| Formula | Symmetry | Case | experimental value | Method | Remark | Surface energy [J/m²] |
|---|---|---|---|---|---|---|
| HfZrCN | R3m | (11-20) surface, 4.9 Å film | - | SevenNet-0 (machine-learned potential) | - | 2.8 |
| zinc-blende BiIn | - | (110) face, 4.8 Å film | - | MACE-MPA-0 (machine-learned potential) | - | 0.2 |
| CoCuSn2 | P-3m1 | (10-10) surface, 13.8 Å film | - | DFT-PBEsol | - | 1.2 |
| hexagonal close-packed Pt | - | (11-20) face, 5.5 Å film | Pt (Fm-3m): mean surface energy = 2.28 J/m² (polycrystal) | RPBE | doubtful: it includes the strain energy of another functional's geometry | 1.9 |
| C2Si | P3m1 | (11-20) surface, 4.4 Å film | - | Tersoff (force field) | - | 1.5 |
| In | I4/mmm | (001) surface, 13.7 Å film | In (I4/mmm): mean surface energy = 0.674 J/m² (high temperature, near melting point) | DFT-PBE | - | 0.4 |
| Pb3GeSn2 | Imm2 | (010) surface, 13.9 Å film | - | PBEsol+D3(BJ) | doubtful: it includes the strain energy of another functional's geometry | 0.7 |
| ScTaMnCo | P4mm | (110) surface, 4.3 Å film | - | DFT-PBE | doubtful: it includes the strain energy of another functional's geometry | 2.0 |
| ordered In0.5Al0.5P0.5As0.5 | No. 160 | (11-20) face, 6.2 Å film | - | PET-OMat-S (machine-learned potential) | - | 0.6 |
| orthorhombic RuTe2 | - | (010) face, 12.8 Å film | - | DFT-PBEsol | - | 1.2 |
| WZ InP | - | (11-20) face, 4.2 Å film | InP (F-43m): surface energy = 0.86 J/m² (single crystal, (110) face, indentation bend fracture) | DFT-PBE | - | 0.4 |
| NbBiO4 | No. 13 | (010) face, 11.5 Å film | - | MACE-MPA-0+D3(BJ) (machine-learned potential) | - | 0.7 |
| TiWO4 | No. 44 | (100) face, 6.0 Å film | - | revPBE | doubtful: it includes the strain energy of another functional's geometry | 0.4 |
| TiZrN | No. 31 | (100) face, 4.8 Å film | - | DFT-PBEsol | doubtful: it includes the strain energy of another functional's geometry | 2.6 |
| beta-Sn3N4 | - | (0001) face, 8.6 Å film | - | DFT-PBEsol | - | 1.7 |
| Na2LiCo3O6 | C2/m | (100) surface, 6.3 Å film | - | LDA+U | doubtful: it includes the strain energy of another functional's geometry | 1.3 |
| S phase (Al2CuMg) | - | (010) face, 4.6 Å film | - | PBE+D3 | - | 1.3 |
| TiHfMgO5 | No. 12 | (001) face, 10.1 Å film | - | DFT-r2SCAN | doubtful: it includes the strain energy of another functional's geometry | 1.9 |
| ordered Hf0.5Zr0.5C | No. 187 | (11-20) face, 10.0 Å film | - | DFT-PBEsol | - | 3.6 |
| marcasite-type OsP2 | - | (010) face, 5.9 Å film | - | LAK | doubtful: it includes the strain energy of another functional's geometry | 1.6 |
| Sn8AuPd | No. 21 | (010) face, 17.3 Å film | - | r2SCAN+rVV10 | - | 0.6 |
| MoTi3N2 | No. 44 | (010) face, 8.3 Å film | - | optB86b-vdW | doubtful: it includes the strain energy of another functional's geometry | 2.2 |
| Sn2PbSSe2 | No. 164 | (10-10) face, 3.6 Å film | - | DFT-PBEsol | - | 0.5 |
| ordered NiGe0.5Si0.5 | No. 11 | (001) face, 5.8 Å film | - | DFT (LDA) | doubtful: it includes the strain energy of another functional's geometry | 1.6 |
| ordered Zr0.5Ti0.5GeSi | No. 5 | (100) face, 4.4 Å film | - | DFT-PBEsol | - | 1.5 |
| PdPtFe2 | No. 123 | (110) face, 5.8 Å film | - | EAM (force field) | - | 2.2 |
| HfSiC2 | No. 160 | (11-20) face, 9.9 Å film | - | PET-OMAD-S (machine-learned potential) | - | 1.4 |
| Mo | Im-3m | (001) surface, 9.5 Å film | Mo (bcc, Im-3m): mean surface energy = 2.2 J/m² | PET-OMat-S (machine-learned potential) | - | 3.1 |
| GaInS3 | No. 8 | (010) face, 5.8 Å film | - | DFT-PBEsol | doubtful: it includes the strain energy of another functional's geometry | 0.5 |
| IrLaSi3 | No. 107 | (100) face, 6.4 Å film | - | DFT-r2SCAN | doubtful: it includes the strain energy of another functional's geometry | 1.3 |
| MoTiN2 | No. 164 | (10-10) face, 9.8 Å film | - | DFT (LDA) | doubtful: it includes the strain energy of another functional's geometry | 2.5 |
| NbGaO4 | No. 119 | (100) face, 7.6 Å film | - | DFT-PBE | doubtful: it includes the strain energy of another functional's geometry | 0.5 |